Computed values

strained cells' levels (r2SCAN, without spin-orbit coupling) predicts that orthorhombic AgCd2InS4 (Pmn21, orthorhombic) (temperature: 600, bands: hse06, carriers: holes, doping: 19) has a deformation potential constant for holes of 2.2 eV.

strained cells' levels (r2SCAN, without spin-orbit coupling) predicts that rhombohedral YBiSe3 (R3m, rhombohedral) has a deformation potential constant for holes of 2.8 eV.

strained cells' levels (r2SCAN, without spin-orbit coupling) gives antiperovskite Sr3BiN a deformation potential constant for holes of 2.6 eV.

strained cells' levels (r2SCAN, without spin-orbit coupling) predicts that SnGe4Te4Se (R3m) has a deformation potential constant for holes of 4.0 eV.

strained cells' levels (r2SCAN, without spin-orbit coupling) gives alpha-potassium nitrate a deformation potential constant for holes of 0.9 eV.

strained cells' levels (r2SCAN, without spin-orbit coupling) gives rhombohedral HgZnS2 (R3m, rhombohedral) a deformation potential constant for holes of 2.9 eV.

strained cells' levels (r2SCAN, without spin-orbit coupling) predicts that trigonal MgCd7O8 (P3m1, trigonal) has a deformation potential constant for holes of 0.9 eV.

strained cells' levels (r2SCAN, without spin-orbit coupling) gives monoclinic AgCd2GaSe2S2 (Cm, monoclinic) a deformation potential constant for holes of 2.2 eV.

strained cells' levels (r2SCAN, without spin-orbit coupling) predicts that Lu2S3 (R-3c) has a deformation potential constant for holes of 2.1 eV.

strained cells' levels (r2SCAN, without spin-orbit coupling) gives rhombohedral RhTe6I3 (R-3c, rhombohedral) a deformation potential constant for holes of 2.0 eV.

strained cells' levels (r2SCAN, without spin-orbit coupling) gives tetragonal RhTaO4 (I41md, tetragonal) a deformation potential constant for holes of 2.9 eV.

strained cells' levels (r2SCAN, without spin-orbit coupling) gives tetragonal Sr4Bi2O (I4mm, tetragonal) a deformation potential constant for holes of 2.7 eV.

strained cells' levels (r2SCAN, without spin-orbit coupling) gives AgInTeSe (Cc) (temperature: 300, bands: hse06, carriers: holes, doping: 19) a deformation potential constant for holes of 2.7 eV.

strained cells' levels (r2SCAN, without spin-orbit coupling) gives monoclinic Cu2SiTe3 (Cc, monoclinic) (temperature: 600, bands: hse06, carriers: holes, doping: 19) a deformation potential constant for holes of 2.5 eV.

strained cells' levels (r2SCAN, without spin-orbit coupling) predicts that Ba3(CO3)Cl4 (Pnma) has a deformation potential constant for holes of 0.7 eV.

strained cells' levels (r2SCAN, without spin-orbit coupling) predicts that tetragonal CuGa2AsTe2 (I-4m2, tetragonal) (temperature: 300, bands: hse06, carriers: holes, doping: 19) has a deformation potential constant for holes of 2.5 eV.